Calculated properties

Q: What does LDA give for rhombohedral In₃Se₂ (No. 166)?
A: The formation energy is -0.38 eV per atom.

Task: estimate the GGA-PBEsol result for rhombohedral CaGeTe₂O₈ (No. 166).
Answer: formation energy -1.25 eV per atom

Q: What does r²SCAN give for tetragonal KGeO (No. 139)?
A: The formation energy is -0.98 eV per atom.

Q: What does WC give for trigonal GaAl₂Sb₃ (No. 156)?
A: The formation energy is -0.12 eV per atom.

Task: estimate the GGA-PBEsol result for Ba2GaNbO6 (P4/mmm).
Answer: formation energy -2.74 eV per atom

Q: What does GGA-PBEsol give for tetragonal BaCa₂InO₄F (No. 140)?
A: The formation energy is -2.71 eV per atom.

Q: What does PET-OMAD-S+D3(BJ) (machine-learned potential) give for orthorhombic C₃H₂₀N₄Se₁₀ (No. 42)?
A: The formation energy is -0.08 eV per atom.

Q: What does r²SCAN give for rhombohedral SbSe₂ (No. 166) (remark: doubtful: it includes the strain energy of another functional's geometry)?
A: The formation energy is -0.16 eV per atom.

Q: What does GGA-PBEsol give for triclinic Y₄N₂STeSe (No. 2) (P1̄ configuration, 80% heteroatomic pairs)?
A: The formation energy is -1.86 eV per atom.

Task: estimate the MACE-MPA-0 (machine-learned potential) result for UAg2Si2 (I4/mmm).
Answer: formation energy -0.07 eV per atom

Q: What does AM05 give for monoclinic ZrTi₂VC₄ (No. 12) (remark: doubtful: it includes the strain energy of another functional's geometry)?
A: The formation energy is -0.70 eV per atom.

Q: What does GGA-PBEsol give for InAl2B2Sb4P (Imm2)?
A: The formation energy is 0.13 eV per atom.

Q: What does r²SCAN give for Mn2SeTe (Pmmn) (remark: not the ground state)?
A: The formation energy is -0.66 eV per atom.

Q: What does GGA-PBEsol give for trigonal Nb₃Fe₈Zn (No. 156) (remark: not the ground state)?
A: The formation energy is -0.17 eV per atom.

Q: What does RPA@r²SCAN give for tetragonal AuCu₂Hg (No. 119)?
A: The formation energy is 0.01 eV per atom.

Task: estimate the GGA-PBEsol result for orthorhombic GaScBi₂ (No. 40).
Answer: formation energy -0.13 eV per atom

Task: estimate the r²SCAN result for orthorhombic Na₂SnCl₄ (No. 65).
Answer: formation energy -1.64 eV per atom

Measurements on NaC (I41/acd) find a formation enthalpy of 4.1 kcal/mol for Na2C2.
Q: What does LDA give for NaC (I41/acd)?
A: The formation energy is 0.36 eV per atom.

Task: estimate the rev-vdW-DF2 result for rhombohedral GeTiSe₃ (No. 148).
Answer: formation energy -0.69 eV per atom

Task: estimate the r²SCAN result for trigonal PbZn₅Te₆ (No. 156).
Answer: formation energy -0.50 eV per atom

Task: estimate the HSE06 result for tetragonal PbPtO₄ (No. 109).
Answer: formation energy -0.64 eV per atom

Task: estimate the GGA-PBEsol result for rhombohedral Zn₂Hg₂STe₃ (No. 160).
Answer: formation energy -0.28 eV per atom

Q: What does r²SCAN+rVV10 give for tetragonal Li₂TeS₄ (No. 121)?
A: The formation energy is -0.54 eV per atom.

Q: What does GGA-PBEsol give for Sn4PbSi3 (Amm2)?
A: The formation energy is 0.21 eV per atom.

Task: estimate the GGA-PBEsol result for hexagonal Mg₃La₃Pt₂Zn (No. 189).
Answer: formation energy -0.66 eV per atom

Q: What does PET-MAD-S 1.6 (machine-learned potential) give for Mo3S4 (R-3)?
A: The formation energy is -0.81 eV per atom.

Q: What does r²SCAN give for tetragonal BaPbTa₂O₆ (No. 123)?
A: The formation energy is -2.70 eV per atom.

Task: estimate the GGA-PBEsol result for tetragonal ScTa₄Fe₅ (No. 123).
Answer: formation energy -0.21 eV per atom

Task: estimate the HSE06 result for hexagonal CaYSe₂ (No. 194) (remark: doubtful: it includes the strain energy of another functional's geometry).
Answer: formation energy -2.02 eV per atom

Q: What does PET-OMat-S+D3(BJ) (machine-learned potential) give for monoclinic Y₂InGaAl₃N₇ (No. 8)?
A: The formation energy is -1.09 eV per atom.

Task: estimate the HSE06 result for tetragonal Sr₂PtAuIn₁₂ (No. 139).
Answer: formation energy -0.38 eV per atom

Q: What does r²SCAN give for hexagonal CsScS₂ (No. 194)?
A: The formation energy is -2.00 eV per atom.